First-principles data

| compound | system | functional | remark | result |
|---|---|---|---|---|
| 2H-phase WSe2 (P63/mmc) with 12.5% substitution of V for W (dopant density 2.0×10²¹ cm⁻³) | layered crystal in bulk form, neutral dopant superlattice, r2SCAN+rVV10 cell parameters of the undoped host, SOC excluded | r²SCAN on r²SCAN+rVV10 geometries | the same calculation in HSE06 missed its lab check; the sampled k-points may miss some valleys | optical effective mass (undoped host with as many holes in jellium) 0.911 m_e; unscreened plasma energy (undoped host with as many holes in jellium) 1.75 eV |
| bulk BAs (F-43m) in which 1.56% of the boron sites are occupied by silicon (impurity density 5.7×10²⁰ cm⁻³) | periodic charge-neutral doping, pristine r2SCAN lattice constants, SOC not included | TASK on r²SCAN geometries | the same calculation in HSE06 missed its lab check | optical effective mass (undoped host with as many electrons in rigid bands) 0.312 m_e; unscreened plasma energy (undoped host with as many electrons in rigid bands) 1.59 eV |
| bulk AlSb (F-43m) in which 3.12% of the antimony sites are occupied by tellurium (impurity density 5.4×10²⁰ cm⁻³) | periodic impurity array (q = 0), undoped r2SCAN+rVV10 latt. params., w/o SOC | HSE06 on r²SCAN geometries | this method missed its lab check | optical effective mass (undoped host with as many electrons in rigid bands) 0.405 m_e; unscreened plasma energy (undoped host with as many electrons in rigid bands) 1.35 eV |